Relaxed structures from a DFT study of a free-standing (-111) film of 5 cation layers cut from monoclinic (P21/c) HfO2; with 5 H2O taken up on each face per 44 Å² cell

They can include metastable forms, forms that only their symmetry keeps from distorting, and reference structures, such as a clean host or a free molecule. Many lattices were held, and may come from another functional. Learned potentials proposed many of the starting structures, and made any amorphous part.

A film (20 H, 20 Hf and 50 O atoms), relaxed in r2SCAN+rVV10:
90
Lattice="6.6928 0 0 3.2212 6.5086 0 0 0 35.3" pbc="T T F"
H 5.687 2.836 6.978
O 5.798 2.802 7.931
H 6.793 2.807 8.098
O 1.649 2.86 8.509
H 3.209 4.018 8.747
H 5.116 1.479 8.871
H 1.902 1.989 8.921
H 4.746 3.925 8.94
O 3.957 4.445 9.21
H 8.211 3.444 9.311
H 4.903 6.453 9.401
H 3.808 0.761 9.521
O 4.814 0.87 9.579
O 2.275 0.594 9.798
H 8.26 5.371 10.137
O 8.327 4.478 10.52
O 5.56 3.477 11.081
O 0.14 0.03 11.329
O 3.325 2.375 11.546
Hf 3.631 4.403 11.51
Hf 5.346 1.477 11.723
Hf 2.045 0.811 11.913
O 7.208 6.429 12.005
Hf 7.002 4.404 12.238
O 7.317 2.255 12.494
O 5.093 5.301 12.75
O 2.305 4.457 13.069
O 5.124 1.856 13.717
O 2.331 1.078 14.103
O 6.819 4.172 14.345
Hf 7.064 1.979 14.624
O 3.389 6.464 14.77
Hf 5.324 5.591 14.911
Hf 8.801 4.901 15.058
O 4.043 4.02 15.209
Hf 3.839 1.991 15.312
O 7.3 6.321 15.629
O 1.868 2.898 15.839
O 5.774 2.095 16.206
O 5.128 6.011 16.89
O 9.038 5.192 17.251
O 3.607 1.776 17.458
Hf 7.07 6.102 17.771
O 6.866 4.073 17.883
Hf 2.112 3.187 18.026
Hf 5.576 2.515 18.196
O 0.82 1.633 18.344
Hf 3.835 6.114 18.471
O 4.084 3.928 18.766
O 5.341 0.514 18.985
O 5.778 6.207 19.354
O 1.916 3.604 20.015
O 5.818 2.804 20.389
O 3.605 5.89 20.607
Hf 3.854 3.711 20.903
O 3.648 1.684 21.033
Hf 5.578 0.799 21.188
Hf 2.36 0.122 21.338
O 7.517 5.746 21.469
Hf 7.314 3.719 21.595
O 0.861 1.529 21.895
O 5.351 4.63 22.127
O 2.566 3.837 22.491
O 5.383 1.221 23.184
O 2.597 0.428 23.511
O 7.068 3.445 23.713
Hf 0.666 1.307 24.028
O 3.7 5.787 24.21
Hf 5.648 4.899 24.297
Hf 2.357 4.238 24.457
O 4.333 3.347 24.702
Hf 4.085 1.296 24.771
O 7.567 5.649 24.855
O 2.122 2.249 25.215
O 6.054 1.341 25.689
O 5.456 5.256 26.393
H 6.084 1.935 26.463
H 4.511 5.299 26.622
O 2.695 4.881 26.707
H 1.853 2.427 26.81
H 8.829 5.674 26.769
H 6.323 6.394 26.829
O 3.714 0.71 26.953
H 5.769 3.951 27.321
H 2.36 4.181 27.33
H 3.179 1.319 27.495
O 1.929 2.636 27.79
O 5.945 3.105 27.835
H 7.698 2.689 28.099
H 5.141 2.909 28.322

A film (20 H, 20 Hf and 50 O atoms), relaxed in r2SCAN+rVV10:
90
Lattice="6.6928 0 0 3.2212 6.5086 0 0 0 34.4" pbc="T T F"
H 2.554 2.799 7.004
H 6.689 3.016 7.223
O 1.749 2.599 7.488
O 5.765 3.069 7.532
H 4.514 4.384 7.825
H 5.333 1.525 7.99
H 1.926 1.752 8.001
O 3.978 4.993 8.366
H 5.841 3.278 8.512
H 4.59 5.818 8.49
H 5.557 0.031 8.55
O 4.997 0.824 8.613
H 3.182 0.403 8.698
O 2.237 0.445 8.926
H 8.301 3.769 8.858
O 8.33 4.366 9.631
O 5.57 3.456 10.105
O 0.125 0.055 10.464
Hf 3.607 4.409 10.548
O 3.359 2.358 10.616
Hf 5.336 1.467 10.861
Hf 2.044 0.805 11.022
O 7.214 6.427 11.11
Hf 7.026 4.398 11.292
O 7.317 2.26 11.605
O 5.095 5.276 11.809
O 2.31 4.482 12.136
O 5.126 1.869 12.826
O 2.341 1.075 13.191
O 6.831 4.176 13.424
Hf 7.071 1.986 13.721
O 3.396 6.468 13.848
Hf 5.332 5.583 13.983
Hf 8.806 4.908 14.132
O 4.044 4.021 14.29
Hf 3.838 1.993 14.414
O 7.306 6.324 14.713
O 1.874 2.901 14.926
O 5.776 2.098 15.301
O 5.134 6.01 15.966
O 9.043 5.194 16.333
O 3.608 1.777 16.551
Hf 7.075 6.101 16.853
O 6.87 4.073 16.971
Hf 2.116 3.192 17.114
Hf 5.58 2.516 17.288
O 0.826 1.635 17.432
Hf 3.842 6.116 17.55
O 4.087 3.931 17.852
O 5.346 0.514 18.07
O 5.783 6.206 18.436
O 1.919 3.61 19.102
O 5.821 2.806 19.477
O 3.61 5.892 19.69
Hf 3.858 3.715 19.988
O 3.652 1.687 20.113
Hf 5.582 0.8 20.271
Hf 2.363 0.125 20.42
O 7.52 5.748 20.556
Hf 7.317 3.721 20.681
O 0.865 1.532 20.979
O 5.354 4.632 21.212
O 2.57 3.838 21.577
O 5.386 1.226 22.267
O 2.6 0.432 22.594
O 7.071 3.448 22.799
Hf 0.67 1.31 23.111
O 3.703 5.79 23.292
Hf 5.651 4.903 23.381
Hf 2.36 4.241 23.542
O 4.337 3.35 23.788
Hf 4.089 1.299 23.854
O 7.57 5.653 23.939
O 2.125 2.252 24.299
O 6.058 1.342 24.772
H 6.088 1.938 25.545
O 5.458 5.263 25.476
H 4.513 5.305 25.705
O 2.698 4.884 25.79
H 1.856 2.431 25.892
H 8.832 5.677 25.853
H 6.326 6.399 25.913
O 3.718 0.715 26.037
H 5.77 3.956 26.4
H 2.363 4.183 26.413
H 3.182 1.324 26.578
O 1.931 2.64 26.872
O 5.947 3.109 26.913
H 7.7 2.692 27.18
H 5.141 2.908 27.396

A film (20 H, 20 Hf and 50 O atoms), relaxed in r2SCAN+rVV10:
90
Lattice="6.6928 0 0 3.2212 6.5086 0 0 0 36" pbc="T T F"
H 2.482 2.382 7.02
O 2.159 2.8 7.824
H 7.034 3.153 7.942
O 6.105 3.163 8.245
H 2.158 2.065 8.52
H 3.175 4.052 8.5
H 4.72 4.238 8.549
H 5.185 1.632 8.647
O 3.887 4.592 8.926
H 1.55 0.19 9.128
H 3.845 0.898 9.202
H 6.158 3.305 9.227
O 4.839 0.963 9.273
O 2.211 0.787 9.503
H 8.227 5.205 9.763
O 8.331 4.38 10.26
O 5.574 3.485 10.784
O 0.14 0.047 11.056
Hf 3.616 4.418 11.215
O 3.358 2.391 11.33
Hf 5.346 1.474 11.468
Hf 2.045 0.834 11.635
O 7.2 6.434 11.669
Hf 7.023 4.414 11.958
O 7.318 2.266 12.235
O 5.101 5.31 12.459
O 2.307 4.496 12.794
O 5.134 1.835 13.456
O 2.341 1.082 13.829
O 6.828 4.178 14.071
Hf 7.073 1.982 14.358
O 3.4 6.469 14.509
Hf 5.331 5.593 14.628
Hf 8.809 4.905 14.787
O 4.05 4.02 14.919
Hf 3.845 1.994 15.046
O 7.308 6.325 15.355
O 1.877 2.902 15.57
O 5.78 2.106 15.939
O 5.137 6.007 16.612
O 9.047 5.192 16.979
O 3.613 1.779 17.188
Hf 7.08 6.103 17.492
O 6.876 4.074 17.614
Hf 2.119 3.189 17.763
Hf 5.583 2.521 17.93
O 0.828 1.634 18.077
Hf 3.845 6.114 18.193
O 4.088 3.93 18.501
O 5.349 0.517 18.709
O 5.788 6.205 19.072
O 1.921 3.612 19.753
O 5.827 2.81 20.12
O 3.616 5.895 20.332
Hf 3.856 3.716 20.647
O 3.651 1.688 20.751
Hf 5.587 0.808 20.901
Hf 2.37 0.117 21.05
O 7.527 5.753 21.19
Hf 7.324 3.73 21.335
O 0.875 1.536 21.615
O 5.363 4.63 21.856
O 2.571 3.851 22.242
O 5.39 1.253 22.89
O 2.603 0.408 23.21
O 7.071 3.454 23.465
Hf 0.693 1.305 23.721
Hf 5.651 4.898 24.046
O 3.709 5.788 23.952
Hf 2.349 4.232 24.236
Hf 4.064 1.306 24.449
O 4.37 3.335 24.414
O 7.556 5.68 24.629
O 2.135 2.232 24.878
O 6.062 1.231 25.44
H 6.128 0.338 25.822
O 5.421 5.116 26.16
O 2.882 4.84 26.379
H 3.888 4.949 26.437
H 6.013 5.766 26.557
O 3.738 1.264 26.748
H 6.178 2.265 26.65
H 2.95 1.785 27.018
H 5.794 3.72 27.04
H 2.58 4.232 27.087
H 4.487 1.689 27.212
O 6.049 2.849 27.452
H 7.597 2.903 27.86
O 1.9 2.908 28.027
H 2.012 2.874 28.98

A film (20 H, 20 Hf and 50 O atoms), relaxed in r2SCAN+rVV10:
90
Lattice="6.6928 0 0 3.2212 6.5086 0 0 0 36" pbc="T T F"
H 4.908 3.035 7.02
O 5.334 3.037 7.881
H 7.114 2.727 8.184
H 4.864 3.762 8.425
O 1.347 2.614 8.469
H 5.054 1.685 8.784
H 3.338 5.17 8.786
H 1.832 1.291 9.116
H 8.161 3.303 9.17
O 4.11 4.837 9.255
H 3.92 0.769 9.394
O 4.895 0.938 9.423
H 4.975 6.18 9.364
O 2.266 0.51 9.609
H 8.223 5.321 9.987
O 8.335 4.442 10.379
O 5.571 3.469 10.978
O 0.158 0.094 11.27
Hf 3.661 4.419 11.331
O 3.309 2.387 11.395
Hf 5.357 1.495 11.608
O 7.197 6.444 11.813
Hf 2.05 0.839 11.862
Hf 7.019 4.417 12.114
O 7.333 2.294 12.413
O 5.109 5.312 12.626
O 2.307 4.513 12.932
O 5.119 1.847 13.605
O 2.341 1.082 13.98
O 6.824 4.185 14.232
Hf 7.059 1.993 14.517
O 3.401 6.479 14.67
Hf 5.328 5.589 14.794
Hf 8.809 4.91 14.92
O 4.044 4.025 15.077
Hf 3.844 1.999 15.204
O 7.306 6.331 15.511
O 1.875 2.903 15.717
O 5.77 2.121 16.095
O 5.136 6.005 16.772
O 9.043 5.194 17.133
O 3.609 1.781 17.345
Hf 7.079 6.104 17.649
O 6.873 4.077 17.78
Hf 2.117 3.193 17.909
Hf 5.579 2.521 18.091
O 0.823 1.636 18.219
Hf 3.838 6.118 18.351
O 4.086 3.932 18.655
O 5.345 0.52 18.867
O 5.781 6.216 19.228
O 1.925 3.592 19.905
O 5.821 2.81 20.282
O 3.611 5.891 20.489
Hf 3.851 3.715 20.796
O 3.651 1.689 20.922
Hf 5.579 0.803 21.08
Hf 2.367 0.124 21.205
O 7.515 5.743 21.33
Hf 7.329 3.721 21.482
O 0.871 1.529 21.768
O 5.354 4.632 22.02
O 2.576 3.866 22.395
O 5.388 1.201 23.068
O 2.586 0.401 23.374
O 7.055 3.42 23.587
Hf 0.676 1.297 23.885
Hf 5.645 4.874 24.138
O 3.719 5.778 24.187
Hf 2.339 4.219 24.391
O 4.386 3.326 24.605
Hf 4.034 1.295 24.668
O 7.537 5.62 24.73
O 2.124 2.244 25.022
O 6.053 1.272 25.621
H 6.166 0.393 26.012
O 5.431 5.202 26.39
O 2.8 4.775 26.577
H 3.776 4.944 26.605
H 5.943 6.042 26.636
O 3.585 0.876 26.745
H 6.229 2.41 26.83
H 5.864 4.422 26.884
H 4.357 0.544 27.213
H 2.641 4.029 27.215
O 6.349 3.099 27.532
H 2.832 1.951 27.575
H 7.275 2.985 27.817
O 2.363 2.676 28.12
H 2.79 2.678 28.98

A film (20 H, 20 Hf and 50 O atoms), relaxed in r2SCAN+rVV10:
90
Lattice="6.6928 0 0 3.2212 6.5086 0 0 0 35.7" pbc="T T F"
H 8.148 5.669 6.998
O 8.641 5.787 7.812
H 5.236 0.205 8.183
H 3.325 5.041 8.355
O 7.611 2.213 8.453
H 6.687 1.95 8.651
H 4.657 2.258 8.83
H 4.817 5.198 8.812
H 1.84 1.053 8.899
O 4.053 4.592 8.857
O 4.987 1.397 9.117
H 7.82 2.954 9.068
H 3.376 0.673 9.212
O 2.442 0.37 9.363
H 8.203 4.921 9.424
O 8.337 4.269 10.134
O 5.548 3.528 10.738
O 0.185 0.061 10.872
Hf 3.631 4.406 11.103
O 3.332 2.369 11.177
Hf 5.369 1.495 11.282
O 7.235 6.427 11.524
Hf 2.063 0.813 11.578
Hf 7.022 4.422 11.841
O 7.324 2.258 12.107
O 5.1 5.335 12.375
O 2.317 4.503 12.672
O 5.127 1.849 13.32
O 2.343 1.081 13.699
O 6.83 4.181 13.951
Hf 7.055 1.985 14.229
O 3.4 6.473 14.396
Hf 5.329 5.589 14.526
Hf 8.807 4.906 14.668
O 4.048 4.024 14.813
Hf 3.853 1.996 14.915
O 7.304 6.326 15.238
O 1.875 2.899 15.441
O 5.776 2.113 15.816
O 5.134 6.012 16.503
O 9.043 5.193 16.86
O 3.613 1.78 17.067
Hf 7.076 6.106 17.379
O 6.873 4.076 17.499
Hf 2.118 3.187 17.632
Hf 5.58 2.52 17.812
O 0.823 1.636 17.951
Hf 3.837 6.117 18.081
O 4.087 3.931 18.38
O 5.345 0.519 18.594
O 5.781 6.214 18.957
O 1.925 3.594 19.629
O 5.82 2.81 20.008
O 3.61 5.891 20.218
Hf 3.851 3.714 20.521
O 3.65 1.688 20.649
Hf 5.578 0.804 20.807
Hf 2.366 0.124 20.935
O 7.515 5.743 21.058
Hf 7.329 3.72 21.207
O 0.87 1.529 21.496
O 5.354 4.631 21.747
O 2.576 3.866 22.12
O 5.388 1.201 22.795
O 2.585 0.402 23.102
O 7.055 3.421 23.313
Hf 0.675 1.298 23.613
Hf 5.645 4.874 23.865
O 3.719 5.779 23.915
Hf 2.338 4.219 24.117
O 4.386 3.327 24.332
Hf 4.033 1.295 24.396
O 7.536 5.62 24.457
O 2.123 2.245 24.75
O 6.052 1.273 25.348
H 6.165 0.393 25.739
O 5.431 5.199 26.119
O 2.8 4.776 26.303
H 3.775 4.944 26.332
H 5.943 6.039 26.364
O 3.585 0.874 26.472
H 6.225 2.409 26.563
H 5.863 4.42 26.615
H 4.357 0.543 26.942
H 2.641 4.028 26.94
H 2.832 1.95 27.298
O 6.346 3.096 27.267
H 7.273 2.983 27.548
O 2.363 2.676 27.842
H 2.79 2.679 28.702

A film (20 H, 20 Hf and 50 O atoms), relaxed in r2SCAN+rVV10:
90
Lattice="6.6928 0 0 3.2212 6.5086 0 0 0 35" pbc="T T F"
H 7.772 2.881 7.013
O 2.029 2.834 7.245
H 5.59 2.208 7.301
O 6.01 3.083 7.363
H 3.13 4.087 7.63
H 2.144 1.983 7.741
H 4.673 4.136 7.687
O 3.873 4.572 8.07
H 4.911 6.478 8.287
H 3.848 0.651 8.446
H 6.025 3.213 8.354
O 4.857 0.783 8.475
H 8.436 6.387 8.536
O 2.306 0.576 8.715
H 8.271 3.769 8.718
O 8.316 4.424 9.44
O 5.582 3.472 9.93
O 0.134 0.04 10.214
O 3.363 2.359 10.423
Hf 3.615 4.409 10.361
Hf 5.344 1.466 10.651
Hf 2.049 0.81 10.812
O 7.219 6.432 10.973
Hf 7.022 4.408 11.121
O 7.318 2.251 11.398
O 5.088 5.289 11.617
O 2.317 4.467 11.946
O 5.131 1.881 12.624
O 2.336 1.085 12.999
O 6.83 4.179 13.235
Hf 7.072 1.989 13.525
O 3.393 6.472 13.649
Hf 5.331 5.595 13.79
Hf 8.808 4.911 13.94
O 4.047 4.028 14.097
Hf 3.841 2 14.212
O 7.306 6.33 14.516
O 1.874 2.908 14.733
O 5.779 2.102 15.106
O 5.131 6.018 15.77
O 9.043 5.199 16.136
O 3.609 1.785 16.352
Hf 7.076 6.109 16.654
O 6.872 4.081 16.781
Hf 2.117 3.196 16.917
Hf 5.58 2.524 17.095
O 0.825 1.642 17.237
Hf 3.838 6.123 17.355
O 4.085 3.937 17.66
O 5.344 0.522 17.872
O 5.78 6.217 18.232
O 1.924 3.603 18.912
O 5.819 2.816 19.289
O 3.611 5.897 19.495
Hf 3.85 3.721 19.802
O 3.649 1.694 19.925
Hf 5.577 0.808 20.085
Hf 2.365 0.13 20.211
O 7.513 5.749 20.336
Hf 7.328 3.726 20.489
O 0.87 1.534 20.774
O 5.353 4.637 21.027
O 2.575 3.872 21.401
O 5.387 1.206 22.073
O 2.584 0.406 22.379
O 7.054 3.426 22.593
Hf 0.674 1.302 22.891
Hf 5.643 4.88 23.145
O 3.718 5.784 23.196
Hf 2.337 4.224 23.398
O 4.384 3.331 23.611
Hf 4.032 1.3 23.675
O 7.535 5.625 23.737
O 2.122 2.249 24.028
O 6.051 1.278 24.627
H 6.164 0.399 25.018
O 5.43 5.204 25.4
O 2.798 4.778 25.584
H 3.773 4.947 25.613
H 5.942 6.043 25.645
O 3.583 0.881 25.751
H 6.223 2.413 25.844
H 5.861 4.424 25.896
H 4.356 0.55 26.221
H 2.638 4.031 26.222
O 6.343 3.099 26.549
H 2.829 1.955 26.582
H 7.269 2.986 26.832
O 2.359 2.679 27.127
H 2.787 2.682 27.987
